Ti6VIr5 [Cmmm] / r2SCAN meta-GGA / mean Bader basin volume (Ti): 9.2 Å³ / mean Bader basin volume (V): 13.1 Å³ / mean Bader basin volume (Ir): 21.7 Å³
Ca2Zn3Bi4 [Cmce] / r2SCAN+rVV10 / mean Bader basin volume (Ca): 15.7 Å³ / mean Bader basin volume (Zn): 18.1 Å³ / mean Bader basin volume (Bi): 36.9 Å³
TeAt2 [P1] / r2SCAN+rVV10 / mean Bader basin volume (Te): 39.2 Å³ / mean Bader basin volume (At): 52.8 Å³
K2CdZr(C2O4)4·8H2O [I-4] / r2SCAN+rVV10 / mean Bader basin volume (K): 19.3 Å³ / mean Bader basin volume (Cd): 13.6 Å³ / mean Bader basin volume (Zr): 9.8 Å³ / mean Bader basin volume (H): 2.0 Å³ / mean Bader basin volume (C): 5.4 Å³ / mean Bader basin volume (O): 16.9 Å³
LaGaO3 [I4/mcm] / r2SCAN meta-GGA / mean Bader basin volume (La): 17.3 Å³ / mean Bader basin volume (Ga): 6.6 Å³ / mean Bader basin volume (O): 11.6 Å³
Y4IrSe3 [Cmmm] / r2SCAN meta-GGA / mean Bader basin volume (Y): 15.8 Å³ / mean Bader basin volume (Ir): 35.4 Å³ / mean Bader basin volume (Se): 32.8 Å³
Zr3Pd4Zn4 [Immm] / r2SCAN meta-GGA / mean Bader basin volume (Zr): 14.6 Å³ / mean Bader basin volume (Pd): 19.6 Å³ / mean Bader basin volume (Zn): 14.4 Å³
UHICl [R3m] / r2SCAN+rVV10 / mean Bader basin volume (U): 20.6 Å³ / mean Bader basin volume (H): 7.6 Å³ / mean Bader basin volume (I): 40.8 Å³ / mean Bader basin volume (Cl): 29.9 Å³
Y3CoC4 [Immm] / r2SCAN meta-GGA / mean Bader basin volume (Y): 14.0 Å³ / mean Bader basin volume (Co): 15.0 Å³ / mean Bader basin volume (C): 13.4 Å³
LaYCo2Si4 [Amm2] / r2SCAN meta-GGA / mean Bader basin volume (La): 20.0 Å³ / mean Bader basin volume (Y): 15.0 Å³ / mean Bader basin volume (Co): 14.8 Å³ / mean Bader basin volume (Si): 17.9 Å³
Ca2Rh4GaGe3 [P-4m2] / r2SCAN meta-GGA / mean Bader basin volume (Ca): 13.3 Å³ / mean Bader basin volume (Rh): 21.2 Å³ / mean Bader basin volume (Ga): 14.9 Å³ / mean Bader basin volume (Ge): 17.2 Å³
Sc11Ni4Zn9 [Cmmm] / r2SCAN meta-GGA / mean Bader basin volume (Sc): 11.9 Å³ / mean Bader basin volume (Ni): 19.3 Å³ / mean Bader basin volume (Zn): 23.0 Å³
LaYAs2 [R-3m] / r2SCAN+rVV10 / mean Bader basin volume (La): 22.4 Å³ / mean Bader basin volume (Y): 16.0 Å³ / mean Bader basin volume (As): 34.6 Å³
CaAgBiS3 [P21/m] / r2SCAN meta-GGA / mean Bader basin volume (Ag): 18.3 Å³ / mean Bader basin volume (Ca): 14.2 Å³ / mean Bader basin volume (Bi): 21.3 Å³ / mean Bader basin volume (S): 29.0 Å³
WMo [P-1] / r2SCAN meta-GGA / mean Bader basin volume (W): 16.4 Å³ / mean Bader basin volume (Mo): 15.2 Å³
KAuPaTe3 [Cmcm] / r2SCAN+rVV10 / mean Bader basin volume (K): 21.8 Å³ / mean Bader basin volume (Au): 26.2 Å³ / mean Bader basin volume (Pa): 22.7 Å³ / mean Bader basin volume (Te): 41.2 Å³
BaAg2In2 [I4/mmm] / r2SCAN meta-GGA / mean Bader basin volume (Ba): 28.9 Å³ / mean Bader basin volume (Ag): 26.1 Å³ / mean Bader basin volume (In): 27.8 Å³
CsTl2AcI6 [R3] / r2SCAN+rVV10 / mean Bader basin volume (Cs): 41.1 Å³ / mean Bader basin volume (Tl): 34.1 Å³ / mean Bader basin volume (Ac): 27.6 Å³ / mean Bader basin volume (I): 56.6 Å³
Am4Pd3Cu [Pmm2] / r2SCAN meta-GGA / mean Bader basin volume (Am): 24.1 Å³ / mean Bader basin volume (Pd): 24.4 Å³ / mean Bader basin volume (Cu): 20.4 Å³
Ca3Pt2Zn2As4 [P-3m1] / r2SCAN meta-GGA / mean Bader basin volume (Ca): 13.8 Å³ / mean Bader basin volume (Pt): 26.8 Å³ / mean Bader basin volume (Zn): 15.4 Å³ / mean Bader basin volume (As): 27.0 Å³
YNi4Al [Cmmm] / r2SCAN meta-GGA / mean Bader basin volume (Y): 14.3 Å³ / mean Bader basin volume (Ni): 15.4 Å³ / mean Bader basin volume (Al): 7.2 Å³
Ba2Ag3In4Al [P-4m2] / r2SCAN meta-GGA / mean Bader basin volume (Ba): 28.3 Å³ / mean Bader basin volume (Ag): 26.4 Å³ / mean Bader basin volume (In): 27.9 Å³ / mean Bader basin volume (Al): 20.5 Å³
Ca2Ir2Ga [C2/c] / r2SCAN meta-GGA / mean Bader basin volume (Ca): 13.8 Å³ / mean Bader basin volume (Ir): 29.1 Å³ / mean Bader basin volume (Ga): 18.2 Å³
Sc2TiAlN [P4/mmm] / r2SCAN meta-GGA / mean Bader basin volume (Sc): 11.4 Å³ / mean Bader basin volume (Ti): 13.4 Å³ / mean Bader basin volume (Al): 30.5 Å³ / mean Bader basin volume (N): 13.4 Å³
PbCo(SeO3)2 [Pna21] / r2SCAN+U / mean Bader basin volume (Pb): 21.4 Å³ / mean Bader basin volume (Co): 9.3 Å³ / mean Bader basin volume (Se): 14.8 Å³ / mean Bader basin volume (O): 13.3 Å³
Cs2UIBr5 [I4mm] / r2SCAN+U / mean Bader basin volume (Cs): 41.9 Å³ / mean Bader basin volume (U): 20.2 Å³ / mean Bader basin volume (I): 50.7 Å³ / mean Bader basin volume (Br): 42.7 Å³
SrNi2GeN [Cmcm] / r2SCAN meta-GGA / mean Bader basin volume (Sr): 15.8 Å³ / mean Bader basin volume (Ni): 13.3 Å³ / mean Bader basin volume (Ge): 18.1 Å³ / mean Bader basin volume (N): 12.9 Å³
VCr4Al [F-43m] / r2SCAN meta-GGA / mean Bader basin volume (V): 11.2 Å³ / mean Bader basin volume (Cr): 13.5 Å³ / mean Bader basin volume (Al): 9.0 Å³
Ti2NiOsSb2 [I-42d] / r2SCAN meta-GGA / mean Bader basin volume (Ti): 11.0 Å³ / mean Bader basin volume (Ni): 16.2 Å³ / mean Bader basin volume (Os): 23.9 Å³ / mean Bader basin volume (Sb): 24.0 Å³
CdSnGeBr6 [P-31c] / r2SCAN+rVV10 / mean Bader basin volume (Cd): 17.0 Å³ / mean Bader basin volume (Sn): 23.6 Å³ / mean Bader basin volume (Ge): 17.4 Å³ / mean Bader basin volume (Br): 36.3 Å³
TlAgSbBr5 [C2/c] / r2SCAN+rVV10 / mean Bader basin volume (Tl): 32.2 Å³ / mean Bader basin volume (Ag): 23.6 Å³ / mean Bader basin volume (Sb): 20.7 Å³ / mean Bader basin volume (Br): 36.5 Å³
Cs4P2S9 [C2/c] / r2SCAN+rVV10 / mean Bader basin volume (Cs): 38.0 Å³ / mean Bader basin volume (P): 10.2 Å³ / mean Bader basin volume (S): 31.8 Å³